1. hexagonal AsC₃Zr₄ (space group P6₃/mmc), (101̄0) surface: r²SCAN surface energy σ 1.90 J/m^2
2. orthorhombic CdHg₅Nb₃Ta₁₈Ti₃ (space group Cmm2): r²SCAN magnetic moment 0.00 μB per atom
3. monoclinic B₆Ba₃Ca₅N₁₂Na₂ (space group P2/m): HSE computed band gap E_g 3.39 eV
4. TlSr2MoReTcO12 (space group P2/c): r²SCAN (remark: the magnetic order is undecided) maximum magnetic moment on an individual atom 0.42 Bohr magnetons, net magnetization 0.04 T, lowest energy among non-FM spin configurations, referenced to FM 0.0 meV per magnetic atom
5. rhombohedral Cu₄NiSb₂ (space group R3̄m): r²SCAN E_form 0.05 eV atom⁻¹
6. tetragonal GeSe₄Sn (space group I4̄), (1 0 1) surface: r2SCAN+rVV10 surface energy σ 0.50 J/m^2
7. triclinic AlGaMg₄Na₂Te₈ (space group P1): HSE computed band gap E_g 2.53 eV
8. orthorhombic CoFe₂Sn₃ (space group Cmmm), (0 4 1) surface: r²SCAN surface energy σ 1.05 J/m^2